Calculated properties

When magnesium cadmium chloride (Mg2CdCl6) (C2/m) is calculated with r²SCAN+D3(BJ), the electron effective mass is 0.54 electron masses.
When Pb2Cd2SnSe5 (P-1) (at 4 GPa) is calculated with SG4 (remark: doubtful: the gap is so narrow that the bands may be inverted), the electron effective mass is 0.30 electron masses.
We ran MGGAC on Hg2Mg3S4Se (I-4m2) and found that its electron effective mass is 0.25 electron masses.
We ran LDA+U on sodium hafnium fluoride (Na2HfF6) (Immm) and found that its electron effective mass is 3.85 electron masses.
We ran r²SCAN+rVV10 on Tl2SnF2Cl4 (C2/m) (+1% biaxial strain in the (001) plane) and found that its electron effective mass is 0.81 electron masses.
When MgZnPbMnO6 (R3) is calculated with DFT (LDA), the electron effective mass is 0.92 electron masses.
When TiPt2S2Se4 (Cm) is calculated with r²SCAN+rVV10, the electron effective mass is 0.56 electron masses.
We ran r²SCAN+D4 on C20F18 (C2) (remark: doubtful) and found that its electron effective mass is 8.70 electron masses.
We ran rSCAN on AlPSnS (P3m1) and found that its electron effective mass is 0.54 electron masses.
When In2Al4PSb5 (Cm) is calculated with DFT-PBEsol, the electron effective mass is 0.06 electron masses.
We ran rVV10 on C5H8N4O4 (Cc) (at 4 GPa) (remark: doubtful: two programs disagree under rVV10) and found that its electron effective mass is 3.57 electron masses.
We ran DFT-r2SCAN on cadmium mercury sulfide (Cd3HgS4) (Amm2) (+1.5% biaxial strain in the (010) plane) and found that its electron effective mass is 0.13 electron masses.
When lithium titanium sulfide (Li4TiS4) (I-42m) is calculated with WC, the electron effective mass is 0.99 electron masses.
We ran DFT-PBEsol on LuAgTeSe (P2/m) and found that its electron effective mass is 0.25 electron masses.
When hafnium aluminum fluoride (HfAl2F8) (C2/m) is calculated with DFT-HSE06 (remark: doubtful), the electron effective mass is 4.68 electron masses.
We ran DFT (LDA) on tetragonal WO3 (P4/ncc) (+1.5% uniaxial strain along [001]) (remark: doubtful) and found that its electron effective mass is 0.26 electron masses. In the lab, unstrained WO3 (P21/c) shows an electron mass of 0.9 m_e (298 K, approximate value).
We ran rVV10 on P2TeS8 (C2/m) (remark: doubtful: it relaxed to a cell whose proportions differ from the given one's by over 8%) and found that its electron effective mass is 0.20 electron masses.
We ran r²SCAN+D3(BJ) on Ga5Al3TeSe7 (P3m1) (at 6 GPa) (remark: doubtful) and found that its electron effective mass is 0.68 electron masses.
We ran DFT (LDA) on pyrite-type GeN2 and found that its electron effective mass is 0.52 electron masses.
When C4H6Te2 (Fdd2) is calculated with rVV10 (remark: doubtful), the electron effective mass is 1.83 electron masses.
When CuPO3 (P42/mnm) is calculated with DFT-PBEsol, the electron effective mass is 0.51 electron masses.
When Zn2Cd2S2SeTe (Aem2) is calculated with DFT-PBEsol, the electron effective mass is 0.09 electron masses.
When Ag4Cl2IBr (I-4) is calculated with DFT-r2SCAN, the electron effective mass is 0.26 electron masses.
We ran DFT-r2SCAN on magnesium mercury zinc telluride (MgHg2ZnTe4) (Pmm2) (-3% uniaxial strain along [001], other dimensions held) and found that its electron effective mass is 0.08 electron masses.